Simulation summary

monoclinic PdSeS (P2_1/c, #14), Br incorporated on the S sublattice, 1 in 8 by rVV10 => lattice constant a 5.808 Å, lattice constant b 5.915 Å, lattice constant c 7.398 Å, mean distance from the doped site to its 3 nearest neighbours 2.702 Å, change in volume per atom -0.934 %
trigonal SnSi2Ge3 (P3m1, #156) by r²SCAN => lattice constant a 4.041 Å, lattice constant c 20.11 Å